Ru2PtNiAl4 in P4mm, no. 99 | MACE-MPA-0 (machine-learned potential) (remark: without LO-TO splitting) | top zone-centre optical mode 356 1/cm
Ti2Pd3Ag in P4/mmm, no. 123 | EAM (force field) (remark: without LO-TO splitting) | top zone-centre optical mode 251 1/cm
BaIrSnGe in P4/nmm, no. 129 | PET-MAD-S 1.6 (machine-learned potential) (remark: without LO-TO splitting) | top zone-centre optical mode 235 1/cm
PdAu3Cu2In3 in P-62m, no. 189 | PET-MAD-S 1.6 (machine-learned potential) (remark: without LO-TO splitting) | top zone-centre optical mode 194 1/cm
CoPt3Se8 in R-3m, no. 166 | rVV10 (remark: without LO-TO splitting) | top zone-centre optical mode 237 1/cm
MoCo2Al in Fm-3m, no. 225 | PET-OMat-S (machine-learned potential) (remark: without LO-TO splitting) | top zone-centre optical mode 309 1/cm
CaSn2S3 in I4/mmm, no. 139 | PBEsol (remark: without LO-TO splitting) | top zone-centre optical mode 218 1/cm
Mg2CuAl in P4mm, no. 99 | EAM (force field) (remark: without LO-TO splitting) | top zone-centre optical mode 267 1/cm